Computed values

With PBEsol ΔSCF on r2SCAN+rVV10 geometries, we obtain for a surface Zr atom (bonded to 6 O, and to N of the adsorbate; 1.4 Å below the adsorbate-free surface's top heavy atom; one of 2 alike) beside intact adsorbed Hf(NEtMe)4 on hydroxylated monoclinic ZrO2(-111) surface (4.5 bridging OH/nm²) (coverage 0.75 × 10¹⁴ cm⁻²) (remark: its lab check passed, but had no case like this; its calibration, in a metal, may not carry over; at best metastable, as a reacted form is lower; a bond of the surface opens; less sure for a transition metal in a compound) a core-level Zr 3d5/2 binding energy (from the vacuum level of the adsorbate-free surface, calibrated to one measured line) of 185.76 eV.